{"compound": "Ti6CuRu2Zn3", "space_group": "Cmmm", "method": "r²SCAN", "mean distance from Cu to its 8 nearest neighbours [Å]": 2.655}